Q: What does r2SCAN+rVV10 give for a rearranged, otherwise clean β-Si3N4(0001) slab with HF adsorbed at an areal density of 4.7 nm⁻² (simulation cell with a 1.50 nm² cross-section parallel to the surface) (remark: a rebuilt layer, which a real surface needn't reach; from a provisional projection)?
A: The ICOHP(F-Si), mean for added F bonded to 1 Si is -8.88 eV and the mean F-Si bond order (ICOBI) for added F bonded to 1 Si is 0.66.